Task: estimate the r2SCAN+rVV10 result for HexSH adsorbed on Ru(0001), with a full layer of H in fcc hollows (molecular adsorption, coverage 0.99 nm⁻²).
Answer: deformation energy of the surface 0.00 eV, deformation energy of the adsorbate 0.01 eV, interaction energy of the deformed adsorbate and surface -0.77 eV and nonlocal dispersion term of the adsorption energy -0.60 eV

Q: What does r2SCAN+rVV10 give for N,N'-di-tert-butylacetamidine adsorbed on α-cristobalite SiO2(101) with 4.9 single silanols per nm² (coverage 0.61 per nm², intact)?
A: The deformation energy of the surface is 0.45 eV, the deformation energy of the adsorbate is 0.23 eV, the interaction energy of the deformed adsorbate and surface is -1.90 eV and the nonlocal dispersion term of the adsorption energy is -0.49 eV.

Task: estimate the r2SCAN+rVV10 result for PCl$_3$ adsorbed on H-terminated Si(111), with one H on each top Si atom (molecular adsorption, coverage 0.87 nm⁻²).
Answer: deformation energy of the surface 0.02 eV, deformation energy of the adsorbate 0.00 eV, interaction energy of the deformed adsorbate and surface -0.35 eV, nonlocal dispersion term of the adsorption energy -0.26 eV, zero-point energy change on adsorption 0.01 eV and highest harmonic wavenumber of the adsorbate 489 cm-1

Task: estimate the r2SCAN+rVV10 result for SiMe3(NEt2) adsorbed on bare TiN(100) (molecular adsorption, coverage 0.86 nm⁻²).
Answer: deformation energy of the surface 0.02 eV, deformation energy of the adsorbate 0.20 eV, interaction energy of the deformed adsorbate and surface -1.19 eV and nonlocal dispersion term of the adsorption energy -0.71 eV

Q: What does r2SCAN+rVV10 give for CF$_2$ over fluorinated rutile TiO$_2$(110) bearing F at 5.2 nm⁻² in terminal and 5.2 nm⁻² in bridging sites (molecular adsorption, coverage 0.87 nm⁻²) (remark: the surface is metastable, as it has a lower form; at best metastable, as a reacted form is lower in r2SCAN+rVV10)?
A: The deformation energy of the surface is 0.81 eV, the deformation energy of the adsorbate is 0.10 eV, the interaction energy of the deformed adsorbate and surface is -1.24 eV, the nonlocal dispersion term of the adsorption energy is -0.21 eV, the zero-point energy change on adsorption is 0.10 eV and the highest harmonic wavenumber of the adsorbate is 1336 cm-1.

Task: estimate the r2SCAN+rVV10 result for Hf(NEtMe)4 adsorbed on bare Ge(100), with buckled dimers (p(2×2)) (coverage 0.39 per nm², intact).
Answer: deformation energy of the surface 0.66 eV, deformation energy of the adsorbate 2.62 eV, interaction energy of the deformed adsorbate and surface -5.99 eV and nonlocal dispersion term of the adsorption energy -1.00 eV

Task: estimate the r2SCAN+rVV10 result for Ti(OiPr)4 adsorbed on hydroxylated bixbyite Y2O3(111), with 3.1 bridging OH per nm² (coverage 0.52 per nm², intact).
Answer: deformation energy of the surface 0.68 eV, deformation energy of the adsorbate 1.34 eV, interaction energy of the deformed adsorbate and surface -5.27 eV and nonlocal dispersion term of the adsorption energy -0.97 eV

Q: What does r2SCAN+rVV10 give for octafluorocyclobutane adsorbed on W(110), with half a layer of O in threefold hollows (2×1) (molecular adsorption, coverage 0.88 nm⁻²)?
A: The deformation energy of the surface is 0.00 eV, the deformation energy of the adsorbate is 0.01 eV, the interaction energy of the deformed adsorbate and surface is -0.49 eV and the nonlocal dispersion term of the adsorption energy is -0.35 eV.

Task: estimate the r2SCAN+rVV10 result for aniline adsorbed on GaN(0001), with OH on three in four of the top Ga atoms and H2O on the rest (molecular adsorption, coverage 0.95 nm⁻²) (remark: the slab has an unscreened polarization field; the surface is metastable, as it has a lower form; at best metastable, as a reacted form is lower in r2SCAN+rVV10).
Answer: deformation energy of the surface 0.13 eV, deformation energy of the adsorbate 0.07 eV, interaction energy of the deformed adsorbate and surface -0.94 eV and nonlocal dispersion term of the adsorption energy -0.34 eV

Task: estimate the r2SCAN+rVV10 result for Me3SiNMe2/Cu(111) (clean surface) (molecular adsorption, coverage 1.14 nm⁻²).
Answer: deformation energy of the surface 0.15 eV, deformation energy of the adsorbate 0.20 eV, interaction energy of the deformed adsorbate and surface -1.27 eV and nonlocal dispersion term of the adsorption energy -0.62 eV

Q: What does r2SCAN+rVV10 give for MeSH adsorbed on Mo(110), with half a layer of O in threefold hollows (2×1) (coverage 0.89 per nm², intact) (remark: at best metastable, as a reacted form is lower in r2SCAN+rVV10)?
A: The deformation energy of the surface is 0.15 eV, the deformation energy of the adsorbate is 0.01 eV, the interaction energy of the deformed adsorbate and surface is -1.33 eV, the nonlocal dispersion term of the adsorption energy is -0.34 eV, the zero-point energy change on adsorption is 0.06 eV and the highest harmonic wavenumber of the adsorbate is 3159 cm-1.

Task: estimate the r2SCAN+rVV10 result for B2H6 adsorbed on hydroxylated α-Al2O3(0001), with 15.3 bridging OH per nm² (coverage 0.73 per nm², intact).
Answer: deformation energy of the surface 0.02 eV, deformation energy of the adsorbate 0.01 eV, interaction energy of the deformed adsorbate and surface -0.44 eV and nonlocal dispersion term of the adsorption energy -0.19 eV

Task: estimate the r2SCAN+rVV10 result for atomic F adsorbed on bare θ-TaN(0001), ending in Ta (coverage of 1.12 nm⁻²) (remark: the surface is metastable, as it has a lower form).
Answer: deformation energy of the surface 0.08 eV, interaction energy of the deformed adsorbate and surface -6.24 eV, nonlocal dispersion term of the adsorption energy -0.10 eV, zero-point energy change on adsorption 0.05 eV and highest harmonic wavenumber of the adsorbate 402 cm-1

Q: What does r2SCAN+rVV10 give for RuCp2 on bare Ni(111) (molecular adsorption, coverage 1.20 nm⁻²) (remark: at best metastable, as a reacted form is lower in r2SCAN+rVV10)?
A: The deformation energy of the surface is 0.03 eV, the deformation energy of the adsorbate is 0.01 eV, the interaction energy of the deformed adsorbate and surface is -0.93 eV and the nonlocal dispersion term of the adsorption energy is -0.60 eV.

Task: estimate the r2SCAN+rVV10 result for acetylacetone (enol) adsorbed on bare β-Si3N4(0001) (molecular adsorption, coverage 0.67 nm⁻²) (remark: the surface is metastable, as it has a lower form; at best metastable, as a reacted form is lower in r2SCAN+rVV10).
Answer: deformation energy of the surface 1.21 eV, deformation energy of the adsorbate 3.58 eV, interaction energy of the deformed adsorbate and surface -8.67 eV and nonlocal dispersion term of the adsorption energy -0.52 eV

Q: What does r2SCAN+rVV10 give for acetone adsorbed on bare monoclinic WO3(001) (molecular adsorption, coverage 0.92 nm⁻²)?
A: The deformation energy of the surface is 0.24 eV, the deformation energy of the adsorbate is 0.07 eV, the interaction energy of the deformed adsorbate and surface is -1.71 eV and the nonlocal dispersion term of the adsorption energy is -0.34 eV.